Computed values

The reaction Mo(CO)6 → Mo(CO)5* + CO* at a full inhibitor layer of acetic acid (bound by AcOH → C2H3O* + O* + ½ H2; 3.9 per nm²) on bare (110) face of molybdenum (1.54 nm² cell) was studied in rev-vdW-DF2//r2SCAN+rVV10 (remark: not checked against measurements; from a constrained structure, not a true saddle; other bonds change too), where its ETS − E(separated reactants) equals 0.89 eV, its activation energy from the adsorbed state equals 1.34 eV and its ΔETS, inhibited minus uninhibited surface, each at its best site equals 5.51 eV. The reaction MoCl5 → MoCl4* + Cl* at a full inhibitor layer of 1-octanethiol (bound by OctSH → C8H17S* + ½ H2; 6.1 per nm²) on bare W(110) (1.48 nm² cell) was studied in r2SCAN+rVV10 (remark: not checked against measurements; the top may be a constrained point on the way into the layer), where its ETS − E(separated reactants) equals 3.81 eV and its ΔETS, inhibited minus uninhibited surface, each at its best site equals 10.57 eV. Within ωB97M-V//r2SCAN+rVV10, the reaction O-H* + Mn(EtCp)2 → O-Mn(EtCp)* + EtCpH (Mn(EtCp)2 = bis(ethylcyclopentadienyl)manganese) on methylated a-SiO2 slab modeling SiOCH, bearing 2.8 Si-CH3 groups and 1.4 OH groups per nm² (1.45 nm² cell) (remark: r2SCAN+rVV10 missed its lab check on barriers; one patch of a glass that a learned potential made; the gas's spin state is unsure; the slab may have a lower form) is found to have an ETS − E(separated reactants) of -0.57 eV. Within optB88-vdW//r2SCAN+rVV10, the reaction O-H* + MoF6 → O-MoF5* + HF on Si0.5Ge0.5(100) surface with each dimer's Si bearing OH and its Ge bearing H, on alternate sides of the dimer row (1.22 nm² cell) (remark: r2SCAN+rVV10 missed its lab check on barriers; one random arrangement of the alloy) is found to have an ETS − E(separated reactants) of -0.48 eV. The reaction O-H* + HfCp(NMe2)3 → O-Hf(C5H5)(NMe2)2* + HNMe2 (HfCp(NMe2)3 = (cyclopentadienyl)tris(dimethylamido)hafnium) at a full inhibitor layer of trimethoxy(phenyl)silane (bound by SiPh(OMe)3 + H* → SiC8H11O2* + CH4O; 2.5 per nm²), less one molecule per cell, on a-HfO2 with an OH site density of 6.7 sites/nm² (1.19 nm² cell) was studied in HSE06-D3(BJ)//r2SCAN+rVV10 (remark: not checked against measurements; a surface atom is drawn up, over an unknown barrier; an unconfirmed saddle; one patch of a glass that a learned potential made; the reference layer relaxed to a lower form; the top may be a constrained point on the way into the layer), where its ETS − E(separated reactants) equals 0.37 eV, its activation energy from the adsorbed state equals 1.52 eV and its ΔETS, inhibited minus uninhibited surface, each at its best site equals 2.12 eV. Within optB88-vdW//r2SCAN+rVV10, the reaction CoCp2 → C10H9Co* + H* (by C-H scission; CoCp2 = bis(cyclopentadienyl)cobalt) at a full inhibitor layer of aniline (bound by aniline → C6H6N* + ½ H2; 1.9 per nm²) on bare (0001) face of ruthenium (1.57 nm² cell) (remark: not checked against measurements) is found to have an ETS − E(separated reactants) of -0.75 eV, an activation energy from the adsorbed state of 0.39 eV, a ΔETS, inhibited minus uninhibited surface, each at its best site of 0.54 eV and a reaction energy with the products still adsorbed, referenced to the separated reactants of -1.54 eV. The reaction [C4H9S]* + ZrCp(NMe2)3 → NMe2* + [C4H9S]Zr(C5H5)(NMe2)2 (ZrCp(NMe2)3 = (cyclopentadienyl)tris(dimethylamido)zirconium) at a full inhibitor layer of butanethiol (bound by BuSH → C4H9S* + ½ H2; 5.6 per nm²) on bare TiN(100) (1.78 nm² cell) was studied in r2SCAN+rVV10 (remark: not checked against measurements; a structure isn't fully relaxed; from a constrained structure, not a true saddle; the reference layer relaxed to a lower form), where its ETS − E(separated reactants) equals 6.67 eV and its activation energy from the adsorbed state equals 7.22 eV. The reaction SiH3(NSi2H6) → SiH3* + NSi2H6* at a full inhibitor layer of aniline (bound by aniline → C6H6N* + ½ H2; 5.4 per nm²) on bare (111) face of copper (1.48 nm² cell) was studied in rev-vdW-DF2//r2SCAN+rVV10 (remark: not checked against measurements; the top may be a constrained point on the way into the layer), where its ETS − E(separated reactants) equals 4.91 eV and its ΔETS, inhibited minus uninhibited surface, each at its best site equals 4.65 eV. The reaction [C2H5S2]* + Ru(tmm)(CO)3 → [C2H5S2]Ru(tmm)(CO)2* + CO (Ru(tmm)(CO)3 = tricarbonyl(trimethylenemethane)ruthenium) at a full inhibitor layer of 1,2-ethanedithiol (bound by ethanedithiol + NH2* → C2H5S2* + NH3; 3.4 per nm²) on amorphous Si3N4 surface with 4.3 NH2 nm⁻² and 4.3 NH nm⁻² (1.16 nm² cell) was studied in HSE06-D3(BJ)//r2SCAN+rVV10 (remark: not checked against measurements; an unconfirmed saddle; its edge-sharing tetrahedra may be unusually reactive; one patch of a glass that a learned potential made; the reference layer relaxed to a lower form; the slab has a lower form), where its ETS − E(separated reactants) equals 1.13 eV. Within rev-vdW-DF2//r2SCAN+rVV10, the reaction [C4H10O3P]* + Ru(tmm)(CO)3 → [C4H10O3P]Ru(tmm)(CO)2* + CO (Ru(tmm)(CO)3 = tricarbonyl(trimethylenemethane)ruthenium) at a full inhibitor layer of butylphosphonic acid (bound by BuPO3H2 → PC4H10O3* + ½ H2; 4.8 per nm²), less one molecule per cell, on bare (111) face of platinum (1.67 nm² cell) (remark: not checked against measurements; from a constrained structure, not a true saddle; the reference layer relaxed to a lower form) is found to have an ETS − E(separated reactants) of 1.27 eV and an activation energy from the adsorbed state of 1.90 eV. Within rev-vdW-DF2//r2SCAN+rVV10, the reaction Ru(C5H5)* + H2 → RuH* + CpH on O-Ru(C5H5)*-bearing amorphous TiO2 (4.1 OH per nm²) from O-H* + Ru(C5H5)2 → O-Ru(C5H5)* + C5H6 (1.46 nm² cell) (remark: not checked against measurements; a higher saddle may lie on the way; one patch of a glass that a learned potential made; the reference surface relaxed to a lower form) is found to have an ETS − E(separated reactants) of 0.95 eV. Within r2SCAN+rVV10, the reaction Ru(PhEt)(Et-chd) → Ru(PhEt)* + Et-chd (with further changes of bonds; Ru(PhEt)(Et-chd) = (1-ethyl-1,4-cyclohexadiene)(ethylbenzene)ruthenium) on 4H-SiC(0001), with one OH on each top Si atom (0.98 nm² cell) (remark: this method missed its lab check on barriers; a lower path may exist; from a constrained structure, not a true saddle; on the hexagonally stacked one of this polytype's two terraces) is found to have an ETS − E(separated reactants) of 1.87 eV.